First-principles data

β-Si₃N₄(0001) covered with Cl (6.0 nm⁻²) and NH (6.0 nm⁻²), reaction Mo(CO)6 → Mo(CO)5* + CO, supercell area of 1.50 nm² by ωB97M-V//r2SCAN+rVV10 (remark: not checked against measurements) → ΔE_rxn (separated reactants → adsorbed products) 0.63 eV, energy of the separated products relative to the separated reactants 0.77 eV, by-product desorption energy 0.15 eV
Si:B (Fd-3m, [B] = 3.9×10²⁰ cm⁻³, 0.781% of Si sites), periodic charge-neutral doping, pristine r2SCAN lattice constants, SOC not included by HSE06 on r2SCAN geometries (remark: not checked against measurements) → Fermi level position below the valence band maximum 0.164 eV, E_CBM − E_F 1.281 eV
bare, unpassivated (110) RuAl, I atom (bonded to 2 Ru and Al of the surface) of reacted SiH2I2 (split into SiH (on Ru), H (on Ru), I (on Ru) and I (on Al and Ru)), θ = 1.00 nm⁻² by RPBE ΔSCF on r2SCAN+rVV10 geometries (remark: not checked against measurements; other products may be lower) → I 3d5/2 binding energy shift relative to I bonded to Si in gas-phase SiH₂I₂ (work function of the adsorbate-free surface added) -2.42 eV
the reaction CF* → C* + F* on Rh(211) by optB88-vdW//rev-vdW-DF2 (remark: the same calculation in rev-vdW-DF2 missed its lab check) → transition-state energy relative to the adsorbed reactant 0.74 eV
gas-phase reaction SiCl3(hfac) → SiCl3 + hfac, hfac: hexafluoroacetylacetonato by ωB97M-V//PBE0-D3(BJ) (remark: not checked against measurements) → reaction enthalpy for bond cleavage at 298 K 415.8 kJ/mol, ΔG_r at 298 K and 1 bar 354 kJ/mol, ΔG_r at 500 K and 1 bar 310 kJ/mol, ΔG_r at 700 K and 1 bar 266 kJ/mol
InGaZnO4 (P2/m), Li on Zn's site, Ga and Zn ordered in rows, charge +1, spin 1, about C1 symmetry, nucleus: Li with 5 O at 1.90 to 2.30 Å, part of the defect, 1.97 Å from the atom with the most spin by r2SCAN on HSE06 geometries → contact hyperfine coupling to the lithium-7 nucleus -2.67 MHz, dipolar HFCC A_dip of ⁷Li (A∥ = A_iso + 2A_dip) 1.12 MHz, ⁷Li quadrupolar coupling constant C_Q -0.10 MHz, local spin population from Voronoi analysis -0.010 electrons
polar orthorhombic (Pca21) ZrO2 with Al on 6.25% of the cation sites and F on 3.12% of the anion sites, stress-free, one quasi-random Zr30Al2O62F2 cell by HSE06 (remark: not checked against measurements) → polycrystalline bulk modulus in the Hill approximation 189 GPa, Hill shear modulus, G_H 93 GPa
hydrogen-free silicon oxycarbide glass with 9 atomic percent carbon (simulated as Si₄₂C₁₀O₆₄), reaction Si-O + NH3 → Si-NH2 + H-O of one molecule with one Si-O bond, scission of a representative 1.66 Å bond, with 3 O and 1 C around the attacked silicon and 2 Si subtending 129° at the leaving oxygen by r2SCAN on r2SCAN+rVV10 geometries (remark: barely checked against measurements; the glass is a bond-switching model; other bonds change too; probably about 0.2 eV too low, to judge by coupled cluster on molecules; includes the molecule's move from another atom, where it may react more easily) → E_a (from the molecule's lowest state next to the bond) 2.07 eV
amorphous mixed oxide of indium, gallium and zinc in the atomic proportions 3:1:1, Ga atom (bonded to 4 O and 1 H; to 4 O without the defect; 1.83 Å from the defect) at an O vacancy holding two H (charge 0; as two H on metals; the missing O was bonded to 1 In and 3 Zn; nearest metals Zn at 1.9 Å, Zn at 2.1 Å, In at 2.1 Å, Zn at 2.8 Å and Zn at 3.3 Å) by HSE06 on r2SCAN geometries (remark: such values missed their lab check; a learned potential made the glass) → gallium-71 quadrupolar coupling C_Q -23.8 MHz
bare Ir(111), Al atom (bonded to 3 Cl, and to Ir of the surface) of intact adsorbed AlCl3, coverage 0.98 per nm² by r2SCAN ΔSCF on r2SCAN+rVV10 geometries (remark: not checked against measurements) → Al 2p3/2 binding energy shift relative to Al bonded to 3 Cl in gas-phase AlCl₃, with the work function of the adsorbate-free surface added -3.55 eV, aluminum 2p3/2 chemical shift (initial-state part, relative to aluminum bonded to 3 Cl in AlCl₃ vapour, after adding the work function of the surface without adsorbates) -0.74 eV, screening contribution to the Al 2p3/2 binding energy shift with respect to Al bound to 3 Cl in gaseous AlCl₃, with the work function of the adsorbate-free surface added -2.81 eV
missing O atom near the interface of a SiO₂ film on GaN(1-100), 4.3 Å deep in the a-SiO₂ layer measured from interface 2, bonded to 2 Si by HSE06 (remark: one site in one model; a metastable level; this method missed its lab check; includes rebonding) → total mass-weighted displacement, +1/0 13.1 amu^½ Å
initially bare bixbyite In2O3(111), after replacing 0.6 O per nm² by 2 Cl each, 1.78 nm² cell by r2SCAN+rVV10 → q_In from Bader analysis before modification, averaged over surface In that will bond to 1 added Cl 1.93 e, ⟨q_Bader⟩ after modification, surface In coordinated by 1 added Cl 1.92 e, mean In–O back-bond length before modification, for back bonds that stay intact, surface In bonded to 1 of the added Cl 2.204 angstrom, post-modification average In–O back-bond distance (unbroken bonds) at surface In sites with 1 added Cl 2.180 angstrom